Calculations on a Te-for-I substitution in marshite (cuprous iodide) with the study of a defect (r²SCAN+rVV10, against HSE06's band edges) yield a defect formation energy at mid-gap under the most favorable growth conditions of -0.04 eV.
Calculations on Ga2In2As3Sb on −1.2%-strained InAs (cation first) with our DFT code (r²SCAN) (remark: positive if it keeps its carrier in the second material) yield a valence band offset (VBO) of -0.0816 eV and a conduction band edge discontinuity at the interface of 0.0533 eV.
With VASP (PBEsol), we obtain for diamond (C), doped with 10^18.5 cm⁻³ B, grown at 1700 °C with 10^−1 bar of hydrogen, annealed at 600 °C (remark: hydrogen from H2 or its compound with the anion, whichever gives it the lower chemical potential) a log₁₀ of the valence-band hole concentration in cm⁻³ of 17.19 and a chemical-potential supersaturation of -1.46 eV.
Calculations on LaCuOSe in P4/nmm with r²SCAN+rVV10 yield a ΔH_f of -2.26 eV/atom.
With vdW-DF-cx, we obtain for RhTeI in P-3m1 a ΔH_f of -0.32 eV/atom.
With HSE06+D3, we obtain for β-zirconium chloronitride a ΔH_f of -2.07 eV/atom.
Calculations on O6RbTaW in Ima2 with DFT-r2SCAN yield a total magnetic moment per atom of 0.00 μB/atom.
With golden rule with model ε(q) on k·p from HSE with spin-orbit coupling, exact exchange interpolated by composition, we obtain for GaIn3As4 subjected to a strain of −1.6% a base-10 logarithm of the direct hole Auger coefficient of -27.48 cm⁶/s.